Computed values

formula	space group	method	lowest zone-center optical phonon frequency (negative if imaginary) [1/cm]	average lattice thermal conductivity at room temperature [W m-1 K-1]	average κ_L at room temperature (isotopically pure) [W m-1 K-1]
LiYPdSn	F-43m	PET-OMat-S (machine-learned potential)	120.7	3.722	3.871